Simulation summary

## cobalt disilicide (space group Fm-3m), In interstitial defect (In_i)
RPBE results
remark: not checked against measurements; may not be converged with the cell's size
formation energy relative to the most stable In site in the extreme Co-rich limit, where a native defect has zero formation energy: 2.89 eV
formation energy relative to the most stable In site in the extreme Si-rich limit, where a native defect has zero formation energy: 2.43 eV
relative formation energy of In (most stable site = 0) at chemical potentials midway between the two limits: 2.66 eV

## scandium trialuminide (space group Pm-3m), Sc-site In (In_Sc)
DFT-PBEsol results
remark: not checked against measurements
formation energy relative to the most stable In site in the extreme Al-rich limit, where a native defect has zero formation energy: 0.45 eV
formation energy relative to the most stable In site in the extreme Sc-rich limit, where a native defect has zero formation energy: 3.83 eV
relative formation energy of In (most stable site = 0) at chemical potentials midway between the two limits: 2.14 eV